Calculated properties

Task: estimate the LDA result for polar orthorhombic (Pca21) ZrO₂ with Sc on 3.12% of the cation sites and H on 1.56% of the anion sites (stress-free, one quasi-random Zr31ScO63H cell, single domain, axis 1 the long one and 3 along the polarization as counted from fluorite) (remark: not checked against measurements).
Answer: elastic modulus C11 399 GPa, elastic modulus C22 388 GPa, elastic modulus C33 373 GPa, elastic modulus C23 132 GPa, elastic modulus C13 128 GPa and elastic modulus C12 164 GPa

Q: What does r2SCAN+rVV10 give for Sr-doped, O-deficient Pca2_1 HfO₂ with Sr on 3.12% of cation sites and O vacancies on 1.56% (charge-compensating) plus 1.56% (uncompensated) of the O sites (stress-free, one quasi-random Hf31SrO62 cell, single domain, axis 1 the long one and 3 along the polarization as counted from fluorite) (remark: not checked against measurements)?
A: The elastic modulus C11 is 384 GPa, the elastic modulus C22 is 382 GPa, the elastic modulus C33 is 377 GPa, the elastic modulus C23 is 125 GPa, the elastic modulus C13 is 116 GPa and the elastic modulus C12 is 149 GPa.

Q: What does r²SCAN give for Hf₀.₂₅Zr₀.₇₅O₂:Ca (Pca2₁, 6.25% cation-site substitution, 3.12% of O sites vacant for charge balance) (stress-free, one quasi-random Zr23Hf7Ca2O62 cell, single domain, axis 1 the long one and 3 along the polarization as counted from fluorite) (remark: not checked against measurements)?
A: The elastic modulus C11 is 333 GPa, the elastic modulus C22 is 362 GPa, the elastic modulus C33 is 369 GPa, the elastic modulus C23 is 124 GPa, the elastic modulus C13 is 107 GPa and the elastic modulus C12 is 134 GPa.

Q: What does GGA-PBEsol give for B4 Zn₀.₆₇Mg₀.₃₃O with 8.33% S occupancy of the anion site (stress-free, one quasi-random Zn32Mg16O44S4 cell, single domain) (remark: not checked against measurements)?
A: The elastic modulus C11 is 186 GPa, the elastic modulus C12 is 106 GPa, the elastic modulus C13 is 95 GPa, the elastic modulus C33 is 184 GPa and the elastic modulus C44 is 39 GPa.

Q: What does GGA-PBEsol give for w-Zn₀.₆₇Mg₀.₃₃O with 4.17% Si and 4.17% compensating vacancies on the cation sublattice (stress-free, one quasi-random Zn28Mg16Si2O48 cell, single domain) (remark: not checked against measurements)?
A: The elastic modulus C11 is 176 GPa, the elastic modulus C12 is 100 GPa, the elastic modulus C13 is 85 GPa, the elastic modulus C33 is 156 GPa and the elastic modulus C44 is 39 GPa.

Q: What does GGA-PBEsol give for Pca21 Al:ZrO₂ (12.5% Al on the cation sublattice, 3.12% compensating V_O on the O sublattice, dopants filling adjacent (001) cation planes in sequence) (stress-free, Zr28Al4O62 cell, single domain, axis 1 the long one and 3 along the polarization as counted from fluorite) (remark: not checked against measurements)?
A: The elastic modulus C11 is 272 GPa, the elastic modulus C22 is 354 GPa, the elastic modulus C33 is 355 GPa, the elastic modulus C23 is 121 GPa, the elastic modulus C13 is 80 GPa and the elastic modulus C12 is 113 GPa.

Task: estimate the r²SCAN result for wurtzite ZnO doped with 8.33% Cd on the cation sites ((0001) film at 0% biaxial strain, one quasi-random Zn44Cd4O48 cell, single domain) (remark: not checked against measurements).
Answer: elastic modulus C11 201 GPa, elastic modulus C12 126 GPa, elastic modulus C13 111 GPa, elastic modulus C33 208 GPa and elastic modulus C44 36 GPa

Task: estimate the r2SCAN+rVV10 result for w-ZnO with 12.5% Sc and 6.25% compensating vacancies on the cation sublattice (stress-free, one quasi-random Zn39Sc6O48 cell, single domain) (remark: not checked against measurements).
Answer: elastic modulus C11 174 GPa, elastic modulus C12 113 GPa, elastic modulus C13 93 GPa, elastic modulus C33 142 GPa and elastic modulus C44 34 GPa

Task: estimate the r²SCAN result for Al,Ti-codoped polar orthorhombic (Pca2_1) Hf₀.₅Zr₀.₅O₂ with Al on 6.25% and Ti on 3.12% of the cation sites and compensating vacancies on 1.56% of the O sites (stress-free, one quasi-random Zr15Hf14Al2TiO63 cell, single domain, axis 1 the long one and 3 along the polarization as counted from fluorite) (remark: not checked against measurements).
Answer: elastic modulus C11 281 GPa, elastic modulus C22 387 GPa, elastic modulus C33 390 GPa, elastic modulus C23 131 GPa, elastic modulus C13 83 GPa and elastic modulus C12 116 GPa

Task: estimate the r2SCAN+rVV10 result for Ca-doped, O-deficient Pca2_1 HfO₂ with Ca on 3.12% of cation sites and O vacancies on 1.56% (charge-compensating) plus 1.56% (uncompensated) of the O sites (stress-free, one quasi-random Hf31CaO62 cell, single domain, axis 1 the long one and 3 along the polarization as counted from fluorite) (remark: not checked against measurements).
Answer: elastic modulus C11 389 GPa, elastic modulus C22 392 GPa, elastic modulus C33 387 GPa, elastic modulus C23 130 GPa, elastic modulus C13 120 GPa and elastic modulus C12 154 GPa

Q: What does LDA give for beryllium- and titanium-codoped wurtzite AlN, with 4.17% and 4.17% of cation sites occupied, respectively (stress-free, one quasi-random Al44Be2Ti2N48 cell, single domain) (remark: not checked against measurements)?
A: The elastic modulus C11 is 384 GPa, the elastic modulus C12 is 144 GPa, the elastic modulus C13 is 118 GPa, the elastic modulus C33 is 347 GPa and the elastic modulus C44 is 113 GPa.

Q: What does r2SCAN+rVV10 give for polar orthorhombic (Pca21) Hf0.5Zr0.5O2 with Ba on 6.25% of the cation sites and compensating vacancies on 3.12% of the O sites ((001) film at 0% biaxial strain, one quasi-random Hf15Zr15Ba2O62 cell, single domain, axis 1 the long one and 3 along the polarization as counted from fluorite) (remark: not checked against measurements)?
A: The elastic modulus C11 is 352 GPa, the elastic modulus C22 is 325 GPa, the elastic modulus C33 is 337 GPa, the elastic modulus C23 is 106 GPa, the elastic modulus C13 is 103 GPa and the elastic modulus C12 is 128 GPa.

Q: What does r²SCAN give for polar orthorhombic (Pca21) ZrO2 with Y on 3.12% of the cation sites and Cl on 1.56% of the anion sites (stress-free, one quasi-random Zr31YO63Cl cell, single domain, axis 1 the long one and 3 along the polarization as counted from fluorite) (remark: not checked against measurements)?
A: The elastic modulus C11 is 340 GPa, the elastic modulus C22 is 368 GPa, the elastic modulus C33 is 362 GPa, the elastic modulus C23 is 119 GPa, the elastic modulus C13 is 95 GPa and the elastic modulus C12 is 130 GPa.

Q: What does HSE06 give for HfO₂:(Al,Mo) in the polar Pca2₁ phase, on 6.25% and 3.12% of cation sites respectively (stress-free, one quasi-random Hf29Al2MoO64 cell, single domain, axis 1 the long one and 3 along the polarization as counted from fluorite) (remark: not checked against measurements)?
A: The elastic modulus C11 is 251 GPa, the elastic modulus C22 is 388 GPa, the elastic modulus C33 is 387 GPa, the elastic modulus C23 is 123 GPa, the elastic modulus C13 is 61 GPa and the elastic modulus C12 is 98 GPa.

Q: What does HSE06 give for polar orthorhombic (Pca21) HfO2 with C on 3.12% of the anion sites and compensating vacancies on 3.12% of the O sites (stress-free, Hf32C2O60 cell, single domain, axis 1 the long one and 3 along the polarization as counted from fluorite) (remark: not checked against measurements)?
A: The elastic modulus C11 is 381 GPa, the elastic modulus C22 is 404 GPa, the elastic modulus C33 is 406 GPa, the elastic modulus C23 is 132 GPa, the elastic modulus C13 is 111 GPa and the elastic modulus C12 is 148 GPa.

Task: estimate the GGA-PBEsol result for polar orthorhombic (Pca21) Hf₀.₅Zr₀.₅O₂ with La on 3.12% of the cation sites and H on 1.56% of the anion sites (stress-free, one quasi-random Zr16Hf15LaO63H cell, single domain, axis 1 the long one and 3 along the polarization as counted from fluorite) (remark: not checked against measurements).
Answer: elastic modulus C11 363 GPa, elastic modulus C22 376 GPa, elastic modulus C33 365 GPa, elastic modulus C23 127 GPa, elastic modulus C13 113 GPa and elastic modulus C12 146 GPa

Task: estimate the GGA-PBEsol result for Al,Gd-codoped polar orthorhombic (Pca2_1) HfO₂ with Al on 6.25% and Gd on 6.25% of the cation sites and compensating vacancies on 3.12% of the O sites (stress-free, one quasi-random Hf28Al2Gd2O62 cell, single domain, axis 1 the long one and 3 along the polarization as counted from fluorite) (remark: not checked against measurements; the polar phase is strongly distorted).
Answer: elastic modulus C11 279 GPa, elastic modulus C22 388 GPa, elastic modulus C33 379 GPa, elastic modulus C23 125 GPa, elastic modulus C13 85 GPa and elastic modulus C12 112 GPa

Q: What does r²SCAN give for Y,Ge-codoped polar orthorhombic (Pca2_1) HfO₂ with Y on 12.5% and Ge on 6.25% of the cation sites and compensating vacancies on 3.12% of the O sites (stress-free, one quasi-random Hf26Y4Ge2O62 cell, single domain, axis 1 the long one and 3 along the polarization as counted from fluorite) (remark: not checked against measurements)?
A: The elastic modulus C11 is 318 GPa, the elastic modulus C22 is 370 GPa, the elastic modulus C33 is 365 GPa, the elastic modulus C23 is 118 GPa, the elastic modulus C13 is 95 GPa and the elastic modulus C12 is 119 GPa.

Task: estimate the r2SCAN+rVV10 result for HfO₂:(Ga,V) in the polar Pca2₁ phase, on 9.38% and 9.38% of cation sites respectively (stress-free, one quasi-random Hf26Ga3V3O64 cell, single domain, axis 1 the long one and 3 along the polarization as counted from fluorite) (remark: not checked against measurements).
Answer: elastic modulus C11 237 GPa, elastic modulus C22 360 GPa, elastic modulus C33 368 GPa, elastic modulus C23 131 GPa, elastic modulus C13 69 GPa and elastic modulus C12 97 GPa

Q: What does HSE06 give for polar orthorhombic (Pca21) HfO2 with Al on 3.12% of the cation sites, Sc on 3.12% of the cation sites and compensating vacancies on 1.56% of the O sites (stress-free, one quasi-random Hf30AlScO63 cell, single domain, axis 1 the long one and 3 along the polarization as counted from fluorite) (remark: not checked against measurements)?
A: The elastic modulus C11 is 348 GPa, the elastic modulus C22 is 400 GPa, the elastic modulus C33 is 385 GPa, the elastic modulus C23 is 125 GPa, the elastic modulus C13 is 95 GPa and the elastic modulus C12 is 133 GPa.

Task: estimate the r²SCAN result for N-substituted o-Hf₀.₅Zr₀.₅O₂ (Pca2₁, polar) with N on 3.12% of anion sites and compensating vacancies on 1.56% of O sites ((111) film at -2% biaxial strain, one quasi-random Hf16Zr16O61N2 cell, single domain, axis 1 the long one and 3 along the polarization as counted from fluorite) (remark: not checked against measurements).
Answer: elastic modulus C11 415 GPa, elastic modulus C22 413 GPa, elastic modulus C33 416 GPa, elastic modulus C23 145 GPa, elastic modulus C13 134 GPa and elastic modulus C12 172 GPa

Task: estimate the GGA-PBEsol result for HfO₂:(Mg,Nb) in the polar Pca2₁ phase, on 6.25% and 12.5% of cation sites respectively (stress-free, one quasi-random Hf26Nb4Mg2O64 cell, single domain, axis 1 the long one and 3 along the polarization as counted from fluorite) (remark: not checked against measurements).
Answer: elastic modulus C11 349 GPa, elastic modulus C22 375 GPa, elastic modulus C33 371 GPa, elastic modulus C23 122 GPa, elastic modulus C13 100 GPa and elastic modulus C12 133 GPa

Q: What does r²SCAN give for HfO₂:(La,V) in the polar Pca2₁ phase, on 3.12% and 3.12% of cation sites respectively (stress-free, one quasi-random Hf30LaVO64 cell, single domain, axis 1 the long one and 3 along the polarization as counted from fluorite) (remark: not checked against measurements)?
A: The elastic modulus C11 is 285 GPa, the elastic modulus C22 is 386 GPa, the elastic modulus C33 is 378 GPa, the elastic modulus C23 is 126 GPa, the elastic modulus C13 is 81 GPa and the elastic modulus C12 is 111 GPa.